## an adatom of In on free-standing monolayer 1T-PtS2
HSE06 hybrid DFT results
remark: not checked against measurements
binding energy of the free neutral atom to the sheet (positive if bound): 1.52 eV

## indium on the phosphorus site near the Al2O3/indium-terminated InP(001) interface, 1.1 Å into the InP from interface 2, the lower cation-terminated (001) face of InP against Al2O3, at a site bonded to 4 In
HSE06 hybrid DFT results
remark: one site in one model; includes a wider rearrangement of the stack; this method missed its lab check; includes rebonding
configuration coordinate displacement ΔQ for the +4/+2 transition: 17.7 amu^½ Å

## Rh(C2H4)2(acac) adsorbate on Rh(111) in the presence of 10.2 pre-adsorbed O atoms per nm², 1.57 nm² cell, acac: acetylacetonate
rev-vdW-DF2 results
remark: this method missed its lab check on clean surfaces; includes a transfer of charge that depends on the cell, and is probably overstated
adsorption energy (negative values indicate binding): -1.48 eV

## third intermediate in the aqueous cleavage of the Si-O bond of SiF-O at a corner of the prism Si6O9, on the edge between its two triangles, whose other corners bear H (a cluster model of SiO2) by acid hydrolysis with H3O⁺, 3 further explicit waters, etchant at 1 mol/L, associative path; at this point: adduct
ωB97M-V/SMD//B3LYP-D4 results
Wiberg bond index of the Si–O bond to the leaving group: 0.41
q_IAO(central Si): 1.89 e
intrinsic atomic orbital (IAO) charge of the departing oxygen: -0.82 e

## clean wurtzite ZnO(10-10) surface, recoil ejection of O from the surface, one run with a 9.661 eV kick on the outermost O, 3-fold O-Zn bonded to the surface, 50° from the outward normal at a random open azimuth, 1.34 nm² surface cell at 0 K
r2SCAN molecular dynamics results
remark: may be off, as the trajectory didn't conserve energy well
restoring force on the oxygen atom at t = 7.75 fs: 0.57 eV/Å
restoring force on the oxygen atom at t = 15.37 fs: 3.12 eV/Å
restoring force on the oxygen atom at t = 25.42 fs: 1.50 eV/Å
restoring force on the oxygen atom at t = 36.67 fs: 1.23 eV/Å
restoring force on the oxygen atom at t = 52.91 fs: 0.72 eV/Å
restoring force on the oxygen atom at t = 74.55 fs: 0.20 eV/Å

## amorphous gallium zinc oxide (Ga:Zn = 1:1 in atomic ratio) with interstitial fluorine, averaged over sites
HSE06 hybrid DFT results
remark: a learned potential made the glass; not checked against measurements; a lower hop is often missed; one hop doesn't show how mobile it is
lowest single-hop migration barrier of F, charge -1: 1.05 eV

## atomic Si on the N-terminated ε-TaN(10-11) surface, 1.2 Si atoms/nm², most stable site
rev-vdW-DF2 results
maximum relaxation distance of any host atom: 0.16 Å
lattice distortion energy of the host: 0.39 eV

## second transition state in the aqueous cleavage of the Si-O bond of Si(CH3)(OH)2-OSi(OH)3 (a cluster model of a low-k organosilicate) by HF with H3PO4, 3 further explicit waters, etchant at 1 mol/L, its parts already together, associative path; at this point: Si-O breaks and H transfer
ωB97M-V/SMD//B3LYP-D4 results
Wiberg bond index of the Si–O bond to the leaving group: 0.38
q_IAO(central Si): 1.84 e
intrinsic atomic orbital (IAO) charge of the departing oxygen: -0.92 e

## RhCl3 adsorbed on the Si-terminated (011) surface of MnP-type RhSi (axes b < a < c) with 8.2 I per nm² adsorbed beforehand, supercell area of 1.58 nm²
RPBE//rev-vdW-DF2 results
remark: the same calculation in rev-vdW-DF2 missed its lab check on clean surfaces; the layer rearranges into a higher form than its reference, and a lower one may exist; an adsorbed state may be short-lived; it may split as it lands
coverage-induced change in adsorption energy from the clean surface (positive if weaker): 3.20 eV

## m-zirconium oxide, Al-Cl pair (Al_Zr–Cl_O), charge +1, spin 1/2, on the O site with 3 Zr at a mean 2.09 Å, about C1 symmetry, nucleus: O with 3 Zr at 2.17 to 2.24 Å, with the most spin
HSE06 hybrid DFT results
remark: this charge is never the stable one
¹⁷O HFC principal value Aii (lowest in magnitude): 70.1 MHz
intermediate-magnitude principal value of the ¹⁷O hyperfine tensor: 71.2 MHz
¹⁷O HFC principal value Aii (greatest in magnitude): -294 MHz
core correction A1c to the ¹⁷O Fermi-contact hyperfine coupling: 104 MHz

## otherwise clean GaAs(111)A-2×2, reaction Cl* + H* → HCl(g) (recombinative desorption) at two bonded surface atoms (Ga-Cl and As-H), 1.66 nm² supercell
r2SCAN+rVV10 results
transition-state interatomic distance of the Cl–H bond made in the reaction: 1.65 Å
transition-state interatomic distance of the As–H bond broken in the reaction: 1.74 Å
transition-state interatomic distance of the Ga–Cl bond broken in the reaction: 2.48 Å
lower bound on the imaginary vibrational wavenumber of the transition state: 635 1/cm

## Li-Zr co-doped wurtzite GaN with 8.33% Li and 16.7% Zr on the cation sites, fully relaxed, single Ga36Zr8Li4N48 SQS
HSE06 hybrid DFT results
remark: the same calculation in r2SCAN+rVV10 missed its lab check
optical dielectric constant normal to the c-axis: 5.45
out-of-plane optical dielectric constant (parallel to c): 5.58

## a-In-Zn-O (cation ratio In:Zn = 5:1), In atom (bonded to 7 O; 3.64 Å from the defect) at an O vacancy holding one H (charge +1; as H on metal; the missing O was bonded to 3 In and 1 Zn; nearest metals In at 2.1 Å, In at 2.2 Å, In at 2.6 Å, Zn at 3.3 Å and In at 3.4 Å)
HSE06 on r2SCAN geometries results
remark: such values missed their lab check, which had only other elements; a learned potential made the glass
¹¹⁵In nuclear quadrupole coupling constant (C_Q): 197 MHz

## zircon-type ZrSiO4, La incorporated on the Zr sublattice (La_Zr), net magnetization 2 μB (q = +1), 1 μB (q = 0)
r2SCAN meta-GGA results
remark: less sure for a partly filled level; one charge would lose its carrier to a band; depends on the cell's size; such energies were too low in their lab check
vertical emission energy for recombination of a conduction band electron with the defect in charge state +1: 5.03 eV
vertical optical transition energy for hole ionization at q = +1: 0.20 eV

## gas-phase dissociative ionization e⁻ + BMe2(OCH2CF3) → BMe2⁺ + OCH2CF3 + 2 e⁻
CCSD(T)//ωB97X-D3(BJ) results
remark: not checked against measurements
0 K thermochemical threshold energy: 12.05 eV

## HfZrO4 (space group Pc), Al on Hf's site next to Y on Hf's site, polar orthorhombic phase, Hf and Zr in alternate (001) planes, charge -1, spin 1/2, about C1 symmetry, nucleus: O with 1 Al at 1.99 Å, 1 Hf at 2.06 Å, 1 Zr at 2.21 Å and 1 O at 2.29 Å, 2.29 Å from the atom with the most spin
r2SCAN on HSE06 geometries results
remark: this charge is never the stable one; in a test radical the isotropic part was over 25% off the all-electron value
isotropic ¹⁷O hyperfine constant A_iso: -62.3 MHz
uniaxial hyperfine constant b of the oxygen-17 nucleus (A∥ = a + 2b): -44.4 MHz